Crystal & Case & Method & Remark & Result \\
\hline
ferroelectric orthorhombic HfO$_{2}$ & F–Y complex (FO–YHf), charge +1, spin 1/2, on the O site with 3 Hf at a mean 2.10 Å, about C1 symmetry, nucleus: Hf with 7 O at 2.04 to 2.22 Å, 2.17 Å from the atom with the most spin & hybrid DFT (HSE06) & the electron may be partly the host's own; the isotropic part lacks core polarization & ¹⁷⁷Hf HFC principal value A$_{ii}$ (lowest in magnitude) -18.9 MHz; hafnium-177 hyperfine interaction tensor eigenvalue with the middle absolute value -20.3 MHz; ¹⁷⁷Hf principal hyperfine coupling constant (largest in magnitude) -21.7 MHz \\
(101) face of α-cristobalite (SiO$_{2}$) bearing 4.9 single silanols (≡Si–OH) per square nanometre & reaction O-SnCl3* + H2O → O-SnCl2(OH)* + HCl (co-reactant's ligand exchange; following O-H* + SnCl4 → O-SnCl3* + HCl; the grafted Sn is bonded to one O of the surface), lateral cell size 1.63 nm² & HSE06-D3(BJ)//r2SCAN+rVV10 with a ωB97M-V cluster correction & r2SCAN+rVV10 missed its lab check on barriers & E$_{a}$ (from the adsorbed state) 1.10 eV; TS energy relative to isolated reactants 0.08 eV; transition-state energy relative to the adsorbed products 0.11 eV; overall E$_{a}$ (max. rise from any state to a later state, incl. desorption) 1.42 eV \\